compound, symmetry, system, theory, remark, result, experiment
rhombohedral LiFeTi2O6, R3, "Zn substituting for Li, 1 in 4", GGA-PBEsol, not the ground state, net spin moment of the cell 19 μB; largest spin moment on one atom 3.733 μB, -
Ni2SiO4, Fd-3m, "Na substituting for Ni, 1 in 16", PBEsol+DMFT, -, largest lasting moment of a d shell in the paramagnet 1.865 μB; largest instantaneous moment of a d shell 1.904 μB, -
Ag6TeO6, R-3, -, HISS, -, calculated widest gap near the Fermi level 1.854 eV; calculated gap between filled and empty levels 1.854 eV, -
monoclinic In3Al3As4Sb2, P2, "Mg substituting for In (next to 2 As and 2 Sb), 1 in 6", HSE, doubtful, calculated widest gap near the Fermi level 0.901 eV, -
trigonal ordered Ge0.6875Si0.3125, P3m1, "neutral Ge vacancy (site 2 of 11), 48-atom cell", r²SCAN, -, mean outward shift of the defect site's first shell of neighbours -0.377 Å; largest shift of a host atom 0.436 Å, -
(101)-oriented tetragonal MgHf4In5 surface, P4/mmm, 9.2 Å film, GGA-PBEsol, -, density of states within about 0.2 eV of the Fermi level 0.727 states/eV per atom, -
(10-10)-oriented hexagonal Nb2Co3Ge surface, P6_3/mmc, 8.4 Å film, r²SCAN, -, density of states within about 0.2 eV of the Fermi level 1.127 states/eV per atom, -
orthorhombic Zr4CN, F222, -, GGA-PBEsol, -, density of states within about 0.4 eV of the Fermi level 0.595 states/eV per atom, -
monoclinic ordered ZnAl0.5In0.5NO, Pc, -, HSE, -, onset of strong absorption (10 per μm) 3.459 eV; reflectance at 589 nm 14.42 %; refractive index at 589 nm 2.225; extinction coefficient at 589 nm 0.001; refractive index at 193 nm 2.388; extinction coefficient at 193 nm 0.644, -
rhombohedral HfCoNiSi3, R3m, "Au substituting for Ni, 1 in 4", HSE, -, substitution energy 0.98 eV, -
hexagonal LaNi2Al3, P6/mmm, -, HSE, -, density of states within about 0.4 eV of the Fermi level 0.485 states/eV per atom, -
tetragonal Ta2Si, I4/mcm, "Pd substituting for Ta, 1 in 16", r2SCAN+D3(BJ)+SOC, -, substitution energy 0.99 eV, -
CaFeGe2O6, C2/c, -, GGA-PBEsol, -, volume 11.8 Å³ per atom, -
tetragonal Y2SiS, I4_1/amd, "neutral S self-interstitial, 32-atom cell, from the pure elements", GGA-PBEsol, -, formation energy 0.26 eV, -
triclinic Ga6AlP5As2, P1, -, GGA-PBEsol, -, calculated widest gap near the Fermi level 1.296 eV; calculated gap between filled and empty levels 1.296 eV, -
Re2SeTe3, P-1, "sheet, 2 layers", rev-vdW-DF2, -, electron affinity 3.92 eV, -
(100)-oriented orthorhombic CdTe surface, Pmmn, 11.5 Å film, HSE, -, calculated band gap 2.12 eV, "bulk CdTe (zincblende, F-43m): band gap 1.43 eV (298 K)"
trigonal YScAu2Ga2, P-3m1, -, GGA-PBEsol, -, volume 19.1 Å³ per atom, -
hexagonal Hf6MnAs2, P-62m, -, DFT-LDA, doubtful: it includes the strain energy of another functional's geometry, formation energy -0.65 eV per atom, -
cubic Laves phase TiCo2, -, "Ga substituting for Ti, 1 in 8", BEEF-vdW, -, substitution energy 0.51 eV, -
(001)-oriented tetragonal Ti2Sn surface, I4/mmm, 9.0 Å film, GGA-PBEsol, -, surface energy 2.85 J/m², -
(101)-oriented tetragonal SrGaAlSe4 surface, P4/nbm, 9.6 Å film, r2SCAN+rVV10, -, surface energy 0.73 J/m², -
rhombohedral Co3AgCu3, R3m, -, PET-OMat-S (machine-learned potential), -, formation energy 0.14 eV per atom, -
PdSn4, P4/nbm, "(101) surface, 8.5 Å film", HSE, doubtful: it includes the strain energy of another functional's geometry, surface energy 0.49 J/m², -